Q: What does PBEsol give for a neutral Cr-on-As antisite in BaCrNiAs2 (I-4m2) (25-atom cell, from the pure elements) (remark: doubtful)?
A: The defect formation energy is 3.79 eV.